Simulation summary

At the PBE+rVV10L level, La2LuInO6 in R3, rhombohedral shows an average volume per atom of 15.5 A^3/atom.